Simulation summary

single layer of WS₂, one impact of a neutral 25 eV Ar atom, normal impact on a slab at 0 K, aimed 0.1 Å off center in the widest gap between top atoms, with top S atoms 1.73 and 1.87 Å off the incident axis, signed depth from the topmost host atom, negative outward by r²SCAN molecular dynamics (remark: one trajectory, not a mean) → rise in potential energy 308.9 fs into the simulation 5.38 eV
m-HfO₂, N–Ta defect pair (Nᵢ–Ta_Hf), charge 0, on the O site with 3 Hf at 2.04 to 2.14 Å, atom: N with 1 O at 1.49 Å, 1 Ta at 2.04 Å and 2 Hf at 2.16 to 2.22 Å, part of the defect by r²SCAN ΔSCF (remark: such values missed their lab check) → N 1s core-level shift with respect to N_O in the -1 charge state 2.73 eV, initial-state component of the N 1s XPS chemical shift, referenced to nitrogen substituting for oxygen in the -1 charge state 2.49 eV, final-state component of the N 1s CLS (vs. N_O with q = -1) 0.24 eV
shorted capacitor of monoclinic (P21/c) HfO2 (001) between RuAl(110) electrodes, 8 cation planes thick, clamped to the polar phase's lattice, twofold axis a along the polar phase's long axis, CsCl-type RuAl strained to fit the film, abrupt single-domain model by TASK on r²SCAN+rVV10 geometries (remark: the same calculation in HSE06 missed its lab check) → mean electron SBH of the two contacts 1.98 eV, ΦBp (mean of top and bottom interfaces) 3.50 eV
C transport along the coincidence interface of Rh(111) with TaN(0001) of WC type, Ta-terminated, 16:13 lattice match, 13.9° rotation, strains of 1.5% and 1.5% in TaN by DFT-PBEsol (remark: the same calculation in r2SCAN missed its lab check; an idealized interface) → activation energy for migration of interstitial C along [1̄01] 2.21 eV, activation energy for migration of interstitial C along [12̄1] 2.21 eV
baddeleyite (ZrO₂), vacancy–Ti defect pair (V_O–Ti_Zr), charge -1, spin 1/2, on the O site with 3 Zr at a mean 2.09 Å, about C1 symmetry, nucleus: Ti with 6 O at 2.04 to 2.40 Å, part of the defect and with the most spin by r²SCAN on HSE06 geometries (remark: not checked against measurements) → CQ(⁴⁷Ti) -22.3 MHz
amorphous In-Zn oxide (In:Zn = 1:1), Zn atom (bonded to 4 O; 3.80 Å from the defect) at interstitial H (charge -1; as a hydroxyl; nearest metals Zn at 2.5 Å, Zn at 2.6 Å, Zn at 2.7 Å, In at 2.9 Å and Zn at 3.2 Å) by HSE06 on r²SCAN geometries (remark: such values missed their lab check; a learned potential made the glass; it may ionize in a larger cell; metals trap two of the electrons, and in HSE06 such forms are almost never as stable as charge +1) → C_Q(⁶⁷Zn) 35.4 MHz
H–N bond scission of NH* to H* + N* over the Al termination of Ni₂Al₃(101̄1) by RPBE//rev-vdW-DF2 (remark: not checked against measurements) → reaction energy for separately adsorbed reactants and products -0.38 eV
pristine Ru(0001) slab, band of the skeletal bend at C bonded to two C, O and Ru (the 4th highest in wavenumber of 4 such; one mode per cell) at the reacting site after the step Cu(acac)2 → Cu(acac)* + acac*, lateral cell size 1.0 nm² by r²SCAN+rVV10 (remark: such values missed their lab check in r2SCAN+rVV10; the product may have lower forms) → harmonic wavenumber 388 cm-1, harmonic frequency of the deuterated isotopologue (D replacing H) 351 cm-1
cleavage of the Ge–Si bond by aqueous OH⁻ in the Ge(SiH₃)(OH)₂-SiH₃ cluster model of SiGe, +1 explicit H2O, [etchant] = 1 M, associative route by ωB97M-V/C-PCM//B3LYP-D4 (remark: this method missed its lab check; with so few waters the separated reactants lie too high, so the etchant seems too reactive) → ΔGPC relative to isolated reactants (T = 25 °C) -37.6 kJ mol⁻¹
reactant complex (RC) of the protolysis W(NH₂)Br₄(g) + NH₃(g) → W(NH₂)₂Br₃(g) + HBr(g), S = 1/2 by PBE0-D3(BJ)//ωB97X-D3(BJ) (remark: not checked against measurements; strong spin-orbit coupling is left out) → enthalpy relative to the separated reactants at 298 K -102.3 kJ mol⁻¹
H interstitial close to the Si(111)/Si₃N₄ interface, z = 1.3 Å into a-Si₃N₄ (z = 0 at interface 2), nearest bonded atoms 1 N at q = +1 and 1 N at q = -1 by DFT-HSE06 (remark: one site in one model) → total spin magnetisation in charge state +1 0.00 Bohr magnetons, distance from the H atom to its nearest bonded neighbor, N, in the +1 charge state 1.022 Å, q_IAO(H), charge state +1 0.34 e
OsAl (space group Pm3̄m, no. 221), Pt on the Os site by DFT-r2SCAN → Bader charge on Pt -2.06 e, Pt magnetic moment 0 Bohr magnetons, V_rel 0.9 Å³, minimum Pt-Al distance 2.63 Å, minimum Pt-Os distance 3.00 Å
structurally reorganized variant of NH₂- and NH-bearing amorphous Si₃N₄, one impact of a neutral 50 eV Ar atom, perpendicular incidence, path 1.32 Å from one N lying 3.1 Å below the top and 1.86 Å from a second N lying 2.8 Å below the top, slab temperature 0 K, depths referenced to the highest host atom, positive downward by r²SCAN molecular dynamics (remark: one trajectory, not a mean; a learned potential made the glass) → shortest projectile–atom distance in the 25.9 fs snapshot 1.41 Å, shortest projectile–atom distance in the 32.7 fs snapshot 1.86 Å, shortest projectile–atom distance in the 60.8 fs snapshot 2.48 Å, shortest projectile–atom distance in the 107.5 fs snapshot 2.46 Å, shortest projectile–atom distance in the 176.9 fs snapshot 2.62 Å, shortest projectile–atom distance in the 219.8 fs snapshot 2.91 Å
bixbyite Y₂O₃, Au on the Y site, Wyckoff position 24d, coordinated by 6 O at an average distance of 2.28 Å by DFT-HSE06 (remark: spin-orbit coupling matters here, and is left out; less sure for a partly filled d or f shell; the carriers may be the host's own; a charge may not be stable; the host's gap may be too narrow) → ε(2−/4−) − Ev 5.21 eV, Ec − ε(2−/4−) 0.45 eV
hydroxylated α-cristobalite SiO₂(101) (single silanols, 4.9 OH/nm²), band of the bend of OH bonded to Hf and Si (one mode per cell) at the reacting site after the step B-O-H* + HfCl4 → B-O-HfCl3* + HCl (earlier: BCl3 binds at O-H and loses Cl as HCl, then H2O replaces the grafted group's Cl with OH, releasing HCl (twice)), lateral cell size 1.6 nm² by DFT-PBEsol (remark: not checked against measurements; the product may have lower forms; rough, from few k-points) → IIR per cell (in-plane, x + y) 100 km/mol
2×1 reconstruction of clean Si₀.₂₅Ge₀.₇₅(001), band of the scissor of PH2 bonded to Si (one mode per cell) at the reacting site after the step PH3(g) → PH2* + H* (at the two atoms of one dimer (bare Si and bare Si)), lateral cell size 2.5 nm² by rev-vdW-DF2 (remark: the product may have lower forms) → harmonic wavenumber 1044 cm-1
4H-SiC, vanadium on the Si site, -1 charge state with 2 unpaired electrons, at the Si k site of the 4H polytype by PBEsol (partly with r²SCAN force constants) + T-matrix (remark: not checked against measurements; the defect's scattering is probably a little low; a charged defect's resonance can depend on the cell's size; leaves out scattering by the defect's spin or reorientation; from a small supercell, whose images affect the defect strongly; sensitive to a small gap between the defect's levels) → f_res,min from the phonon scattering phase shifts, sharp or broad resonance 4.5 THz
MoF₅* → MoF₄* + F* on I-precovered, Si-terminated tetragonal MoSi₂(112) (5.6 I/nm²), simulation cell of 1.24 nm² in the surface plane by rev-vdW-DF2 (remark: this method missed its lab check on clean surfaces' barriers; the surface itself rearranges; the layer rearranges into a higher form than its reference, and a lower one may exist; the search may have missed a lower arrangement of the layer; it binds differently on the clean surface; further bonds break past the saddle) → change in transition-state energy from the clean surface, with both energies relative to the gas 2.11 eV
hexagonal La₂O₃ (space group P3̄m1, no. 164), Sb on the La site, M_tot = 1 μ_B at q = -1, M_tot = 0 μ_B at q = -2, metastable state at q = -1 by DD-r²SCAN (remark: one charge is never the lowest (negative U); the host also self-traps holes; such values missed their lab check) → vertical luminescence energy for valence-band hole capture, initial defect charge -2 2.72 eV, vertical optical transition energy for hole ionization at q = -1 4.88 eV
a free-standing (100) film of 6 cation layers cut from α-PbO2-type (Pbcn) TiO2, indexed on a 4.5 × 5.5 × 4.9 Å cell, with 3 H2O taken up on each face per 27 Å² cell by r²SCAN on r²SCAN+rVV10 geometries (remark: the same calculation in r2SCAN+rVV10 missed its lab check) → surface energy σ (mean of both faces, relative to the crystal and free H2O at 0 K) -0.39 J/m^2, ΔE_ads per H₂O vs. the bare slab (exothermic if negative) -1.042 eV
the reaction RhCl(CO)2* → RhCl(CO)* + CO* on Rh(211) precovered with 7.5 O per nm², 1.07 nm² cell by harmonic transition-state theory on optB88-vdW//rev-vdW-DF2 (remark: the same calculation in rev-vdW-DF2 missed its lab check on clean surfaces' barriers; the layer rearranges into a higher form than its reference, and a lower one may exist; the barrier may be too high, as the path starts above the reactants' lowest state; may be too fast, as any rise to the separated fragments isn't counted) → log10 of the forward rate constant in s⁻¹ at 200 °C 7.6, log10 of the forward rate constant in s⁻¹ at 300 °C 8.6, log10 of the forward rate constant in s⁻¹ at 400 °C 9.3
IrSi (space group Pnma, no. 62), vacancy-assisted Cd migration, substitutional on the Si site, paired with a Si vacancy, b < a < c setting by DFT-r2SCAN → net Bader charge of the Cd atom in the transition state 0.41 e, m_Cd at the TS 0 Bohr magnetons, relaxation volume at the saddle point 7.0 Å³, minimum Cd-Si distance at the transition state 2.45 Å, minimum Cd-Ir distance at the transition state 2.58 Å
TaN (space group P-6m2), cleavage through a sheet of Si on N sites in the (10-10) plane, WC-type structure, 2.95 Si per nm² or 1 per 4 primitive cells of the plane, neutral cell, cut between atomic planes 1.70 Å apart, with N outermost on one side and Ta on the other by DFT-r2SCAN (remark: r2SCAN probably overstates the clean faces' magnetism; the guest affects this cut only indirectly) → unrelaxed separation energy at an opening displacement of 0.25 Å 0.642 J/m^2, unrelaxed separation energy at an opening displacement of 0.45 Å 1.640 J/m^2, unrelaxed separation energy at an opening displacement of 0.52 Å 2.018 J/m^2, unrelaxed separation energy at an opening displacement of 0.65 Å 2.715 J/m^2, unrelaxed separation energy at an opening displacement of 0.9 Å 3.932 J/m^2, unrelaxed separation energy at an opening displacement of 1.4 Å 5.374 J/m^2
NH-terminated TiN(111) (1 ML of NH on the sites of the next N layer), Cl atom (in ClF, which has no bond to the surface; bonded to F; accepting 2 H bonds from N) of reacted ClF3 (split into ClF2 (on Ti) and F (on Ti)), adsorbate coverage of 1.08 per nm² by r²SCAN on r²SCAN+rVV10 geometries (remark: an idealized termination; other products may be lower) → initial-state Bader charge of Cl (no core hole) 0.34 e